## Y₄Ga₂Sn₃Ge [Cm]
GGA-PBEsol results
longitudinal sound speed in the polycrystalline material: 4.257 km s⁻¹
polycrystalline shear wave velocity: 2.284 km s⁻¹
elastic-constant Debye temperature TD: 264.1 K

## Y₃Rh₂AuIn₃ [P31m], neutral Au on the Rh site, 27-atom simulation cell
rVV10 results
average DOS within approximately ±0.4 eV of the Fermi level: 0.625 states/eV per atom

## Mg₃NiO₄ [Pm-3m]
PBEsol0 results
calculated max. energy gap near EF: 5.724 eV
calculated E_gap (HOMO-LUMO): 5.724 eV
largest single-site spin moment (m_max): 1.667 Bohr magnetons

## NiSn₂ [Fm-3m], neutral native Sn interstitial, 24-atom supercell, Sn-rich conditions
HSE06 results
remark: doubtful: it includes the strain energy of another functional's geometry
energy of formation: 4.0 eV

## AgGe₂As₃ [Cc]
MACE-MPA-0 (machine-learned potential) results
bulk modulus B: 49 GPa

## SnSi₃CGe₃ [Amm2], (010) facet, film thickness 20.6 Å
HSE06 results
vacuum work function: 4.6 eV

## AgMnSe₂ [P-3m1], (10-10) facet, film thickness 13.0 Å
r²SCAN results
net spin moment: 1.0 μ_B/atom

## RbMnI₃ [P6₃/mmc], Cu-for-Mn substitution, sublattice concentration 1/6
GGA-PBEsol results
substitutional energy: 1.1 eV

## WMoGe₄ [P4/mmm], (110) facet, film thickness 9.3 Å
r²SCAN results
E_surf: 1.8 J m-2

## Y3Si4 [Cmcm]
MS1 results
average DOS within approximately ±0.4 eV of the Fermi level: 0.338 states/eV per atom

## TiMnO4 [Cccm]
r²SCAN results
cell length a: 5.385 Å
b-axis lattice constant: 8.626 Å
c: 5.601 Å

## Rb2NiS2, (010) film, about 11 Å thick (on the ordered crystal's own axes), with O for the outermost S
HSE06 results
electron affinity: 1.9 eV